In the lab, Ti2La2O7 (P21) shows a density of 5.6 g/cm³. r²SCAN+rVV10 gives Ti₂La₂O₇ (#36) a density of 5.85 g/cm³, an energy above competing phases of 6 meV/atom and a cohesive energy of 7.17 eV/atom.

r²SCAN predicts that Y7Ni2Te2 (Imm2) has a density of 5.62 g/cm³, an energy above competing phases of -1 meV/atom, a cohesive energy of 4.62 eV/atom and a states at Fermi level of 0.67 per eV per atom.

r²SCAN predicts that OsCoSr₂O₆ (#87) has a density of 7.14 g/cm³, an energy above competing phases of -24 meV/atom, a cohesive energy of 5.43 eV/atom and a states at Fermi level of 0.20 per eV per atom.

r²SCAN+rVV10 predicts that Zn₅Se₄S (#156) has a density of 5.14 g/cm³, an energy above competing phases of 12 meV/atom and a cohesive energy of 3.08 eV/atom.

r²SCAN gives Mo₂Hf₂C₃ (#12) a density of 10.91 g/cm³, an energy above competing phases of 43 meV/atom, a cohesive energy of 7.32 eV/atom and a states at Fermi level of 0.39 per eV per atom.

r²SCAN predicts that Ni₇SbAs₂ (#139) has a density of 8.75 g/cm³, an energy above competing phases of 20 meV/atom, a cohesive energy of 4.27 eV/atom and a states at Fermi level of 0.66 per eV per atom.

GGA-PBEsol gives Pb₅Pd₆Ba₃ (#71) a density of 10.18 g/cm³, an energy above competing phases of 23 meV/atom and a states at Fermi level of 0.60 per eV per atom.

As measured, ZnLaCsTe3 (Cmcm) has a density of 5.248 g/cm³ (orthorhombic, 153 K, calculated from X-ray cell). r²SCAN+rVV10 gives ZnLaCsTe₃ (#63) a density of 5.20 g/cm³, an energy above competing phases of -2 meV/atom and a cohesive energy of 3.70 eV/atom.